Simulation summary

Task: estimate the r2SCAN + T-matrix and Boltzmann transport result for Fe substituting for C (FeC) in 3C-SiC (charge +3, 3 unpaired electrons, Fe relaxed off the site, like an interstitial beside a vacancy, no free-carrier scattering, 1e20 defects/cm³) (remark: this method missed its lab check on dopants that give free carriers; the defect's scattering is probably a little low; leaves out scattering by the defect's spin or reorientation; may not be converged in the phonon mesh).
Answer: κ_ph at T = 200 K 256 W m⁻¹ K⁻¹, κ_ph at T = 400 K 145 W m⁻¹ K⁻¹ and κ_ph at T = 600 K 106 W m⁻¹ K⁻¹

Q: What does DFT-r2SCAN give for Cd substituting for Mg (CdMg) in ordered Mg0.5Zn0.5O (Pmc2_1, No. 26) (an ordered alloy)?
A: The minimum Cd–O interatomic distance in charge state +1 is 2.14 Å, the Cd dopant offset from the lattice site at q = +1 is 0.09 Å, the minimum Cd–O interatomic distance in charge state 0 is 2.17 Å and the Cd dopant offset from the lattice site at q = 0 is 0.01 Å.

Q: What does r2SCAN+rVV10 give for the ligand transfer F* + Hacac → acac* + HF, which hands acac to a top Hf atom (originally bonded to 6 F) on (-111) HfF4 (1.78 nm² cell)?
A: The r(O-Hf) at the TS, bond formed is 2.07 Å, the r(H-F) at the TS, bond formed is 1.21 Å, the H-O separation at the saddle point (bond broken in the reaction) is 1.13 Å, the F-Hf separation at the saddle point (bond broken in the reaction) is 2.17 Å and the lower bound on ν‡, the imaginary frequency at the saddle point is 207 1/cm.

Task: estimate the ωB97M-V/SMD//B3LYP-D4 result for the first-formed intermediate in the aqueous reaction of HF2⁻ with the SiGe model cluster SiF3-Ge(SiH3)3 that breaks the silicon–germanium bond (3 further explicit waters, etchant at 1 mol/L, associative path; at this point: adduct).
Answer: Si-Ge Wiberg bond order (bond to the leaving group) 0.85, q_IAO(central Si) 1.75 e and IAO partial charge of the leaving germanium atom -0.39 e

Task: estimate the DFT-r2SCAN result for an O atom (bonded to 1 Ga and 2 Zn; 2.91 Å from the defect) at interstitial H (charge -1; as H on metal; nearest metals Zn at 1.7 Å, In at 2.0 Å, In at 2.8 Å, Zn at 3.1 Å and Ga at 3.4 Å) in a-InGaZnO (In:Ga:Zn = 1:1:2) (remark: not checked against measurements; a learned potential made the glass; usually not the lowest form at this charge; without the cell's charged background, about 0.2 eV higher per unit of positive charge; with the core hole its sign may differ).
Answer: ΔE_B(O 1s, initial state) with respect to the pristine-film O average -0.66 eV and initial-state O 1s core-level shift (CLS) from the same atom's binding energy in the pristine structure -0.15 eV

Task: estimate the r2SCAN + T-matrix result for Ga substituting for Al (GaAl) in sapphire (Al2O3) (neutral) (remark: not checked against measurements).
Answer: lowest phonon resonance frequency (sharp or broad resonance) in the scattering phase shifts 6.0 THz

Task: estimate the optB86b-vdW on r2SCAN geometries result for Ca diffusion via vacancies in RhAl (Pm-3m, No. 221) (on Al's site, paired with a vacancy of Al) (remark: not checked against measurements; an upper bound; activation energies built on it missed their lab check).
Answer: activation energy for migration in three dimensions 1.84 eV and E_saddle,max (solute hops) − E_min (solute–vacancy pair) 1.36 eV

Task: estimate the harmonic transition-state theory on rev-vdW-DF2 result for the reaction MoH2Cp2* → MoHCp2* + H* on Mo(321) precovered with 10.8 O per nm² (1.67 nm² cell) (remark: this method missed its lab check on clean surfaces' barriers; an adsorbate's ring lies on the surface, and has nearly left its metal; an adsorbed state may be short-lived; it may split as it lands; no saddle, as the path falls straight to the products; may be too fast, as any rise to the separated fragments isn't counted).
Answer: log10 k_fwd (s⁻¹) at 200 °C 12.9, log10 k_fwd (s⁻¹) at 300 °C 12.9 and log10 k_fwd (s⁻¹) at 400 °C 12.9